Computed values

1. GdNbO4 (space group I41/a), +2.4% biaxial strain in the (001) plane: PBEsol mean atomic volume 12.9 Å^3/atom
2. V<sub>3</sub>Cu (space group Cmmm): SevenNet-0 (machine-learned potential) (remark: doubtful: it relaxed to a cell whose proportions differ from the given one's by over 8%) mean atomic volume 13.3 Å^3/atom